Calculated properties

Task: estimate the result of a mean-field microkinetic model on rev-vdW-DF2 (worse than guessing on published processes) for plasma-free ALD of Cu onto Cu(111) from [Cu{MeC(NMe)2}]2 and HCOOH, dosed in that order (doses: 10 Pa for 2 s then 100 Pa for 10 s, with 5 s purges, Me-amd: N,N'-dimethylacetamidinate) (remark: this model missed its lab check; the precursor already loosens a ligand as it lands; the model has no sink for the precursor's carbon, so any that stays limits growth; unlimited, CVD-like growth from an endless supply of gas, with solid C favoured).
Answer: net areal density of Cu atoms added per cycle at 400 °C 240000 atoms/nm²